DFT results

## 2H-CuInO2 in P6_3/mmc
r²SCAN results
calculated widest gap near the Fermi level: 0.668 eV
calculated gap between filled and empty levels: 0.668 eV

## Ge1 S1 Se1 Sn1 in P2_1/m, 2D form, 2 ML
rev-vdW-DF2 results
remark: doubtful
cleavage energy: 0.41 J/m²

## ordered CuSe0.5S1.5 in Pm
GGA-PBE results
calculated band gap: 0.00 eV

## In1 N1, (10-10)-oriented surface, slab thickness = 9.3 Å
GGA-PBE results
surface energy: 1.19 J/m²

## Al5P2As3 in I-4m2
GGA-PBEsol results
remark: doubtful
mean electron effective mass: 0.36 electron masses

## BiSbSe2Te in R3m, sheet, 2 layers
r²SCAN+D3(BJ) results
cleavage energy: 0.37 J/m²

## B2 C1 Lu1 Ni2 in I4/mmm
GGA-PBE results
density of states within about 0.2 eV of the Fermi level: 0.507 states/eV per atom

## SnSi2CGe2 in Imm2
GGA-PBEsol results
density of states within about 0.2 eV of the Fermi level: 0.242 states/eV per atom

## PtPdGeSi in Pmn21, (100) surface, 5.4 Å film
GGA-PBEsol results
density of states within about 0.2 eV of the Fermi level: 0.484 states/eV per atom

## ordered Ga0.5Al0.5Sb in R3m, (11-20)-oriented surface, slab thickness = 11.0 Å
GGA-PBE results
surface energy: 0.51 J/m²

## Ge2 Si1 Sn3 in P3m1
GGA-PBEsol results
lowest optical phonon at the zone centre (negative if imaginary): 33.63 cm⁻¹

## Mg2Bi in Amm2
GGA-PBEsol results
density of states within about 0.2 eV of the Fermi level: 0.396 states/eV per atom